{"compound": "monolayer MoTe2 on Cu(100)", "method": "r2SCAN+rVV10 with HSE06 band edges", "remark": "this method failed a lab check: a barrier's change between two contacts, against spectra", "electron barrier [eV]": 0.542, "hole barrier [eV]": 0.834}
{"compound": "Fm-3m DyH2(111) on Fm-3m ZrO2(111)", "method": "r2SCAN+rVV10 with HSE06 band edges", "remark": "this method failed a lab check: a barrier's change between two metals on one substrate; 4f levels left out", "electron barrier [eV]": 0.681, "hole barrier [eV]": 4.31}
{"compound": "Ti₅Si₄(001)/BaS₃(001)", "method": "r2SCAN+rVV10 with HSE06 band edges", "remark": "this method failed a lab check: a barrier's change between two metals on one substrate", "electron barrier [eV]": 0.928, "hole barrier [eV]": 1.52}
{"compound": "Fm-3m Au(111) on I-42d SiO2(101)", "method": "r2SCAN+rVV10 with HSE06 band edges", "remark": "this method failed a lab check: a barrier's change between two metals on one substrate", "electron barrier [eV]": 3.95, "hole barrier [eV]": 3.88, "experiment": "Au on SiO2 (amorphous): Schottky barrier for electrons 4.2 eV (film)"}
{"compound": "YB₂(101̄1)/As₂SO₆(001)", "method": "r2SCAN+rVV10 with HSE06 band edges", "remark": "this method failed a lab check: a barrier's change between two metals on one substrate", "electron barrier [eV]": 3.01, "hole barrier [eV]": 2.70}
{"compound": "Sb₂Te(0001)/Li₂O(111)", "method": "r2SCAN+rVV10 with HSE06 band edges", "remark": "this method failed a lab check: a barrier's change between two metals on one substrate", "electron barrier [eV]": 5.41, "hole barrier [eV]": 1.26}
{"compound": "Pm-3m HfIr3(100) on Pnma Ba3GeO(010)", "method": "r2SCAN+rVV10 with HSE06 band edges", "remark": "this method failed a lab check: a barrier's change between two metals on one substrate", "electron barrier [eV]": 1.05, "hole barrier [eV]": -0.468}
{"compound": "WSi₂(001)/hexagonal GaN(101̄0)", "method": "r2SCAN+rVV10 with HSE06 band edges", "remark": "this method failed a lab check: a barrier's change between two metals on one substrate", "electron barrier [eV]": 0.827, "hole barrier [eV]": 2.37}
{"compound": "P63/mmc Nb2AlC(0001) on Pmc21 AlGaN2(100) [wurtzite (11-20)]", "method": "r2SCAN+rVV10 with HSE06 band edges", "remark": "this method failed a lab check: a barrier's change between two metals on one substrate", "electron barrier [eV]": 1.58, "hole barrier [eV]": 2.81}
{"compound": "Bi(0001)/ML GaSe junction", "method": "r2SCAN+rVV10 with HSE06 band edges", "remark": "this method failed a lab check: a barrier's change between two contacts, against spectra", "electron barrier [eV]": 0.667, "hole barrier [eV]": 2.32}
{"compound": "TaN(112̄0) [P6̄2m]/Ba₂ZrO₄(001)", "method": "r2SCAN+rVV10 with HSE06 band edges", "remark": "this method failed a lab check: a barrier's change between two metals on one substrate", "electron barrier [eV]": 3.66, "hole barrier [eV]": 0.947}
{"compound": "hexagonal NbN(101̄0)/Cs₂ZrCl₆(100)", "method": "r2SCAN+rVV10 with HSE06 band edges", "remark": "this method failed a lab check: a barrier's change between two metals on one substrate", "electron barrier [eV]": 3.65, "hole barrier [eV]": 1.27}
{"compound": "Ti-terminated PbTiO₃(100) with an Ag(111) overlayer", "method": "r2SCAN+rVV10 with HSE06 band edges", "electron barrier [eV]": 0.865}
{"compound": "YCo₅(112̄1)/RbCaF₃(100)", "method": "r2SCAN+rVV10 with HSE06 band edges", "remark": "this method failed a lab check: a barrier's change between two metals on one substrate", "electron barrier [eV]": 2.65, "hole barrier [eV]": 6.07}
{"compound": "La₂SiO₅(1̄01) with a Co(0001) overlayer", "method": "r2SCAN+rVV10 with HSE06 band edges", "electron barrier [eV]": 2.63}
{"compound": "WN(0001)/Sr₃SiO(010)", "method": "r2SCAN+rVV10 with HSE06 band edges", "remark": "this method failed a lab check: a barrier's change between two metals on one substrate", "electron barrier [eV]": 0.926, "hole barrier [eV]": -0.243}
{"compound": "NiB(110)/MnTe(0001), coincidence cell 3", "method": "r2SCAN+rVV10 with HSE06 band edges", "remark": "this method failed a lab check: a barrier's change between two metals on one substrate", "electron barrier [eV]": 1.02, "hole barrier [eV]": 0.0464}
{"compound": "Au(111)/cubic C(111)", "method": "r2SCAN+rVV10 with HSE06 band edges", "remark": "this method failed a lab check: a barrier's change between two metals on one substrate", "electron barrier [eV]": 4.16, "hole barrier [eV]": 1.14, "experiment": "Au on C (diamond): Schottky barrier for holes 1.7 eV (single crystal, chemically cleaned surface, C-V)"}
{"compound": "Au(100)/Ag₂O(100)", "method": "r2SCAN+rVV10 with HSE06 band edges", "remark": "this method failed a lab check: a barrier's change between two metals on one substrate", "electron barrier [eV]": 0.0598, "hole barrier [eV]": 0.971}
{"compound": "MnAs(101̄0)/SiC₂N₄(110)", "method": "r2SCAN+rVV10 with HSE06 band edges", "remark": "this method failed a lab check: a barrier's change between two metals on one substrate", "electron barrier [eV]": 3.24, "hole barrier [eV]": 2.33}
{"compound": "Ti₅Si₄(100)/AlSb(110)", "method": "r2SCAN+rVV10 with HSE06 band edges", "remark": "this method failed a lab check: a barrier's change between two metals on one substrate", "electron barrier [eV]": 1.19, "hole barrier [eV]": 0.360}
{"compound": "Au(111)/Ba₂Bi₂O₅(100)", "method": "r2SCAN+rVV10 with HSE06 band edges", "remark": "this method failed a lab check: a barrier's change between two metals on one substrate", "electron barrier [eV]": 1.03, "hole barrier [eV]": 1.69}
{"compound": "ScGe₂(010)/MgTe(112̄0)", "method": "r2SCAN+rVV10 with HSE06 band edges", "remark": "this method failed a lab check: a barrier's change between two metals on one substrate", "electron barrier [eV]": 1.41, "hole barrier [eV]": 1.70}
{"compound": "Ta(100)/ML ZrSe₂ junction", "method": "r2SCAN+rVV10 with HSE06 band edges", "remark": "the sheet didn't stay whole; this method failed a lab check: a barrier's change between two contacts, against spectra", "electron barrier [eV]": 0.631, "hole barrier [eV]": 0.411}